Computed values

LAK + defect scattering theory run on YAl₂ (Fd3̄m), off-center Cl on the Al site (remark: not checked against measurements) finished: residual resistivity per atomic percent in the dilute limit = 40.4 μΩ cm per at.%
LAK + defect scattering theory run on trinickel silicide (Pm-3m), off-center Cl_Ni (remark: not checked against measurements) finished: residual resistivity per atomic percent in the dilute limit = 109 μΩ cm per at.%